Computed values

Within r2SCAN, LuSiNO2 (Imma) is found to have an absorption edge at α = 10 μm⁻¹ of 5.292 eV, a reflectance (589 nm) of 15.12 %, a refractive index at a wavelength of 589 nm of 2.273, an extinction coefficient at 589 nm of 0.000, a refractive index at a wavelength of 193 nm of 2.912 and an extinction coefficient at 193 nm of 0.709.
Within MVS, Sn2MgO3 (Pmn21) (+2% equibiaxial strain in (001)) (remark: doubtful) is found to have a refractive index at a wavelength of 589 nm of 2.769.
La2HfRh4Si3 (P-4m2) was studied in PET-MAD-S 1.6 (machine-learned potential), where its ΔEf equals -1.1 eV/atom.
MgScPt4Ga2 (Amm2) (on the lattice of MgScPt4Si2) was studied in optB88-vdW, where its mean density of states in a window of roughly ±0.2 eV centred on EF equals 0.322 states/eV per atom.
Within r2SCAN+D3(BJ), C8H14O4 (P1) (+0.5% equibiaxial strain in (010)) is found to have a mean in-plane stress (negative in compression) of 0.080 GPa.
Within MACE-MPA-0 (machine-learned potential), Sr3NiN3 (Cmcm) is found to have an atomic volume of 18 Å3/atom.
Within evGW@r2SCAN, Ca2TiGeO6 (I4/m) is found to have an absorption edge at α = 10 μm⁻¹ of 6.642 eV, a reflectance (589 nm) of 10.57 %, a refractive index at a wavelength of 589 nm of 1.964, an extinction coefficient at 589 nm of 0.000, a refractive index at a wavelength of 193 nm of 2.689 and an extinction coefficient at 193 nm of 0.046.
Y4PdNi2Zn (R-3m) was studied in PBEsol, where its second-order elastic constant C33 equals 132.3 GPa, its second-order elastic constant C44 equals 32.51 GPa, its νH equals 0.332, its polycrystalline longitudinal sound velocity equals 4.436 km s⁻¹, its aggregate shear-wave velocity VS equals 2.226 km s⁻¹ and its Debye temperature from elastic wave velocities equals 274.1 K.
rocksalt magnesium sulfide (Fm-3m) was studied in GW (G₀W₀@PBE), where its calculated lowest direct band-gap energy E_dir equals 5.212 eV.
CsSbTe2 (R3m) ([0001], [11-20] shear strain component = +3.6%) was studied in PBEsol, where its strain energy equals 2.666 meV atom⁻¹ and its tangential stress equals 0.612 GPa.
Within PBEsol, Fe2InSi (P4/mmm) is found to have a mean density of states in a window of roughly ±0.2 eV centred on EF of 0.980 states/eV per atom, a ⟨vF⟩ of 2.464 10⁵ m/s, a degree of spin polarisation around EF of -49.56 %, a modulus of rigidity (Hill average) of 81.86 GPa, a Young's modulus (Voigt–Reuss–Hill average) of 208.5 GPa and a second-order elastic constant C11 of 297.3 GPa.
Within LDA, vanadium monoxide (R-3m) (initial space group R-3m) (remark: doubtful: it includes the strain energy of another functional's geometry) is found to have a ΔEf of -2.0 eV/atom. As measured, VO (Fm-3m) has a formation enthalpy of -420 kJ/mol (298 K).